First-principles data

* α-cristobalite SiO2(101) surface with 4.9 single silanol groups per nm², band of the bend of OH bonded to Hf and Si (one mode per cell) at the reacting site before the step O-HfCl3* + Me2NNH2 → O-HfCl2(NHNMe2)* + HCl (earlier: HfCl4 binds at O-H and loses Cl as HCl), 1.6 nm² surface cell: rev-vdW-DF2 (remark: such values missed their lab check in r2SCAN+rVV10) harmonic frequency ω 1124 cm⁻¹